DFT results

| crystal | symmetry | method | hole conductivity effective mass (directional harmonic mean) [mₑ] |
|---|---|---|---|
| Zn6SSe5 | R3, #146 | optB88-vdW | 0.290 |